Simulation summary

La2CdSnO6(001) (P21/c) (6.0 Å slab) was studied in PBE0@PBE, where its CBM depth below vacuum equals 2.70 eV. Within LDA, substitutional N on the O site in wurtzite ZnO (1 of 18 replaced) is found to have a M_tot per cell of 0.990 μB and a largest on-site spin moment of 0.258 μB. Within r2SCAN+D3(BJ), a sheet of tetradymite-type Bi2Te2Se (R-3m) (3 layers) is found to have a directionally averaged hole effective mass (harmonic mean) of 1.155 m_0. Within PBEsol, In4ScAlAs5N (P3m1) is found to have a ΔH_f of -0.24 eV atom⁻¹. Within PBE+D3(BJ), ordered In0.75Ga0.25Te0.5Se0.5 (Cm) is found to have a lattice constant a of 17.34 Å, a b of 4.108 Å, a lattice parameter c of 7.132 Å, a ρ of 5.484 g/cm³, an average distance from each atom to its closest neighbor of 2.656 Å and a lattice angle β of the conventional cell of 99.45 °. Substitutional Bi on the Mg site in ordered Mg0.25Cd0.25Zn0.5S (Amm2) (1 of 4 replaced) was studied in PW91 (remark: doubtful: the moment doesn't fit the electron count, so bands are partly filled on this k-mesh), where its calculated width of the largest electronic gap close to E_F equals 1.464 eV and its calculated HOMO-LUMO gap equals 0.000 eV. Within PBE, substitutional I on the S site (next to 1 Pt and 2 Zr) in a sheet of ZrPtS2Se2 (8.33% I doping) (remark: doubtful) is found to have an E_vac − E_VBM of 5.47 eV. Within HSE06, the (111) surface of cubic Ag2O (Pn-3m) (8.3 Å film) is found to have a CBM depth below vacuum of 4.35 eV. 2H-TaS2 was studied in PBE, where its DOS near E_F (about ±0.2 eV) equals 0.745 states/eV per atom. Within PBEsol, InScO3(11-20) (R3c) (10.8 Å slab) is found to have an E_vac − E_VBM of 6.64 eV. HfZrNb3CN4 (Imm2) was studied in PBE, where its average distance from Hf to its 6 nearest neighbors equals 2.237 Å. A neutral Al vacancy (next to 4 As) in ordered AlP0.2As0.8 (I-4) (30 atoms per supercell) was studied in r2SCAN (remark: doubtful: the moment doesn't fit the electron count, so bands are partly filled on this k-mesh), where its M_tot per cell equals 2.864 μB and its largest on-site spin moment equals 0.257 μB.